formula  space group  case  method  remark  result
HfTiN2Cl2  -  ultrathin sheet, fixed HfZrN2Cl2 cell  PBEsol  -  average nearest-neighbor distance 2.255 angstrom; thickness between the outermost atoms 5.869 angstrom; average distance from the Ti site to its 4 nearest neighbors 2.064 angstrom
InGa2Sb3  P3m1  -  PBEsol  -  volume 30 Å³/atom
SnSi2CGe2  I-4m2  +1.6% isotropic strain within the (001) plane  r2SCAN  -  volume 19 Å³/atom
VSnS4  P-3m1  -  PBE+D3(BJ)  -  volume 20 Å³/atom
SrHfP2  R-3m  at 1.5 GPa  LAK  -  DOS near EF (about ±0.2 eV) 0.083 states/eV per atom
CsCl-type RuSi  -  -  PBEsol  -  DOS near EF (about ±0.2 eV) 0.117 states/eV per atom; GH 117.7 GPa; E_VRH 309.3 GPa; ΔE relative to P213 -10.45 meV/atom; ν_VRH 0.313; isotropic aggregate VP 7.074 km/s
BaCaHfZrO6  I-4  -0.5% isotropic strain within the (100) plane  r2SCAN  doubtful  hole eff. mass (directional harmonic avg.) 1.368 m₀
Ga5As2Sb3  R3m  uniaxial strain ∥ [0001]: -3%  PBE  -  volume 27 Å³/atom